First-principles data

formula; system; method; remark; result
reaction Ru(EtCp)2* → Ru(EtCp)* + (EtCp)* on Ru(0001) precovered with 7.5 O per nm²; cell cross-section 1.59 nm^2; rev-vdW-DF2; "this method missed its lab check on clean surfaces' barriers; DFT didn't follow the whole path"; "activation barrier from the adsorbed reactant 1.76 eV; energy of the transition state relative to the gas-phase reactant 0.44 eV"
SiH₃OC(CH₃)(CHC(CH₃)(O))* → acac* + SiH₃* on Mo(110); acac: acetylacetonate; RPBE//rev-vdW-DF2; "a lower, chelated state may have been missed; it probably has a faster way to split"; activation barrier from the adsorbed reactant 0.30 eV